Simulation summary

Q: What does r2SCAN meta-GGA give for Ti2V (I4/mmm, No. 139)?
A: The ΔH_f is -0.01 eV/atom.

Q: What does r2SCAN+U give for Fe3V(PO4)4 (Pm, No. 6)?
A: The ΔH_f is -2.28 eV/atom.

Q: What does r2SCAN meta-GGA give for Sn2Te5 (R-3m, No. 166)?
A: The ΔH_f is -0.12 eV/atom.

Q: What does r2SCAN+rVV10 give for Y5BiP4 (I4/m, No. 87)?
A: The ΔH_f is -1.67 eV/atom.

Task: estimate the r2SCAN meta-GGA result for La3CdO (Pm-3m).
Answer: ΔH_f -1.42 eV/atom

Q: What does r2SCAN meta-GGA give for Y2Ge5 (Pmmn, No. 59)?
A: The ΔH_f is -0.55 eV/atom.

Task: estimate the r2SCAN meta-GGA result for Ba7Al13 (P-3m1).
Answer: ΔH_f -0.27 eV/atom

Q: What does HSE06 hybrid DFT give for Nd3GaTe2 (Immm, No. 71)?
A: The ΔH_f is -1.39 eV/atom.

Task: estimate the HSE06+D3 result for ScInSe3 (Cmc21, No. 36).
Answer: ΔH_f -1.28 eV/atom

Task: estimate the HSE06+D3 result for AgZn2InTe4 (I-42m, No. 121).
Answer: ΔH_f -0.41 eV/atom

Task: estimate the HSE06 hybrid DFT result for Ca3SnTe4 (R-3m, No. 166).
Answer: ΔH_f -1.43 eV/atom

Q: What does r2SCAN meta-GGA give for ordered Ta0.6Nb0.4 (I4/mmm, No. 139)?
A: The ΔH_f is 0.00 eV/atom.

Q: What does r2SCAN meta-GGA give for GdTa3O9 (P21/m, No. 11)?
A: The ΔH_f is -3.29 eV/atom.

Task: estimate the r2SCAN meta-GGA result for Ca6HfS8 (Fm-3m, No. 225).
Answer: ΔH_f -2.34 eV/atom

Task: estimate the r2SCAN meta-GGA result for BaSr3O4 (Pm-3m).
Answer: ΔH_f -2.88 eV/atom

Task: estimate the rev-vdW-DF2 result for Ba2PdGa (R3m, No. 160).
Answer: ΔH_f -0.53 eV/atom

Q: What does r2SCAN+U give for NiTeO3 (Pnma)?
A: The ΔH_f is -1.18 eV/atom.

Task: estimate the r2SCAN+rVV10 result for Li3HoP2 (P-3m1, No. 164).
Answer: ΔH_f -1.16 eV/atom

Q: What does r2SCAN meta-GGA give for Mg2ZnP2 (P3m1, No. 156)?
A: The ΔH_f is -0.64 eV/atom.

Task: estimate the r2SCAN meta-GGA result for Sc6InS3 (P21/m, No. 11).
Answer: ΔH_f -1.33 eV/atom

Task: estimate the r2SCAN meta-GGA result for BaW2O4(PO4)2 (P21/c, No. 14).
Answer: ΔH_f -2.55 eV/atom

Task: estimate the HSE06 hybrid DFT result for InCrF6 (R-3).
Answer: ΔH_f -2.86 eV/atom

Q: What does r2SCAN meta-GGA give for LiMgIn (Cmcm, No. 63)?
A: The ΔH_f is -0.23 eV/atom.

Q: What does r2SCAN+rVV10 give for CaSn4Te5 (I4/mmm)?
A: The ΔH_f is -0.60 eV/atom.

Task: estimate the r2SCAN meta-GGA result for FePt2 (I4/mmm).
Answer: ΔH_f -0.31 eV/atom

Task: estimate the r2SCAN+rVV10 result for Ag4Au3Ga (I4/mmm).
Answer: ΔH_f -0.07 eV/atom

Task: estimate the r2SCAN+U result for 4H-SrMnO3 (P63/mmc, No. 194).
Answer: ΔH_f -2.55 eV/atom

Task: estimate the r2SCAN+D4 result for Tm4S3 (R-3m, No. 166).
Answer: ΔH_f -1.91 eV/atom

Task: estimate the HSE06 hybrid DFT result for spinel Y2CdS4 (Fd-3m).
Answer: ΔH_f -1.90 eV/atom

Measurements on GaP (F-43m) find a formation enthalpy of -24.4 kcal/mol (sphalerite, 298 K, dissociation pressure).
Task: estimate the r2SCAN meta-GGA result for cubic GaP.
Answer: ΔH_f -0.53 eV/atom

Q: What does r2SCAN+rVV10 give for SrHfSiO5 (C2/c, No. 15)?
A: The ΔH_f is -3.51 eV/atom.

Q: What does r2SCAN meta-GGA give for Nb3Mo (Pm-3m)?
A: The ΔH_f is 0.40 eV/atom.